exchange reaction WOCl$_4$(g) + In(CH$_3$)$_3$(g) → WO(CH$_3$)Cl$_3$(g) + In(CH$_3$)$_2$Cl(g)
functional: transition-state theory with Eckart tunneling on PW6B95-D3(BJ)//ωB97X-D3(BJ)
remark: not checked against measurements; overstated, as the saddle lies below the reactants
log10 rate constant (cm3 molecule-1 s-1, 100 °C, high-P limit): -13.7
log10 rate constant (cm3 molecule-1 s-1, 200 °C, high-P limit): -14.2
log10 rate constant (cm3 molecule-1 s-1, 300 °C, high-P limit): -14.4
log10 rate constant (cm3 molecule-1 s-1, 400 °C, high-P limit): -14.6

gas-phase conversion of GeH$_2$I$_2$ to GeHI$_3$ via protonolysis by HI with release of H$_2$
functional: transition-state theory with Eckart tunneling on CCSD(T)//ωB97X-D3(BJ)
remark: the same calculation in ωB97M-V missed its lab check on rates; its basis overbinds saddles with such heavy atoms, so the barrier is probably too low
log10 rate constant (cm3 molecule-1 s-1, 100 °C, high-P limit): -36.8
log10 rate constant (cm3 molecule-1 s-1, 200 °C, high-P limit): -31.7
log10 rate constant (cm3 molecule-1 s-1, 300 °C, high-P limit): -28.4
log10 rate constant (cm3 molecule-1 s-1, 400 °C, high-P limit): -26.1